Task: estimate the r²SCAN+rVV10 result for ML WSe2 with a CaF2 (111) overlayer (remark: this method missed its lab check).
Answer: static permittivity of the film along the normal 6.91

Q: What does r²SCAN+rVV10 with HSE06 band edges give for a film of IrSi (010) on AlN (0001)A (remark: this method failed a lab check: a barrier's change between two metals on one substrate)?
A: The electron barrier is 2.62 eV and the hole barrier is 3.02 eV.

Task: estimate the r²SCAN+rVV10 with HSE06 band edges result for 4H SiC(11-20) on R-3c Fe2O3(01-12).
Answer: valence offset (film less substrate) 1.26 eV and conduction offset (film less substrate) 0.96 eV

Task: estimate the r²SCAN result for the AlGaN2 (0001)/Rh2Si interface.
Answer: interface energy 1.79 J/m²

Task: estimate the r²SCAN+rVV10 result for YOF (0001) with a Sn (100) overlayer.
Answer: shortest distance across 3.01 Å and interface dipole 0.18 eV

Q: What does r²SCAN give for a-HfO2 with a crystalline Ta3HfC4 metal gate, with 7 O/nm² at the interface (remark: a learned potential made the glass)?
A: The work function of the parted electrode is 5.313 eV.

Q: What does r²SCAN with hybrid band edges give for a-Mg0.5Ti0.5O1.29N0.14 on top of SiGe3 (remark: a learned potential made the glass; this method failed its lab check)?
A: The electron barrier is 1.401 eV and the hole barrier is 2.536 eV.

Task: estimate the r²SCAN+rVV10 with HSE06 band edges result for Pnma NiSi(001) on I-42m Zr3GeO8(001) (remark: this method failed a lab check: a barrier's change between two metals on one substrate).
Answer: electron barrier 0.85 eV and hole barrier 4.87 eV